| Compound | Space group | System | Method | Remark | Calculated band gap [eV] |
|---|---|---|---|---|---|
| tetragonal B1 C3 Cr8 | P422 | - | r2SCAN-L | - | 0.00 |
| TaNbN2 | P-62m | - | HSE06 | - | 0.00 |
| monoclinic Be1 Mg1 Se2 | Cm | (010) face, 3.8 Å slab | HISS | - | 4.67 |
| tetragonal Ir2 Ni1 | I4/mmm | (001) face, 10.8 Å slab | mBEEF | - | 0.00 |
| tetragonal Ag1 Rh2 Zn3 | P4/mmm | (101) face, 11.5 Å slab | HSE06 | - | 0.00 |
| tetragonal Fe1 Mn1 Ti2 | P4/mmm | (110) face, 8.3 Å slab | r2SCAN | doubtful | 0.00 |
| monoclinic Ag3 Au1 | C2/m | (010) face, 8.6 Å slab | LDA | - | 0.00 |
| trigonal Li1 Lu1 Te2 | P-3m1 | (11-20) face, 6.3 Å slab | HSE06 | - | 2.14 |
| Y2ScH3I6 | Cm | - | HSE06+D3(BJ) | - | 3.18 |
| Heusler VRu2Ga | - | (110) face, 4.2 Å slab | r2SCAN | - | 0.00 |
| CsPbAs | R3m | (010) surface, 6.5 Å film | HSE06 | - | 0.90 |
| tetragonal C1 Cu2 La1 Os2 | P4/mmm | - | r2SCAN | - | 0.00 |
| monoclinic Mg3 Pt7 | C2/m | (100) face, 13.9 Å slab | HSE06 | - | 0.00 |
| hexagonal Ca2 Pd3 Sb1 | P63/mmc | - | HSE06 | - | 0.00 |
| trigonal Al3 Zn2 | P-3m1 | (11-20) face, 9.8 Å slab | HSE06 | - | 0.00 |
| hexagonal Mo1 N2 Ta1 | P-6m2 | (11-20) face, 5.7 Å slab | BEEF-vdW | - | 0.00 |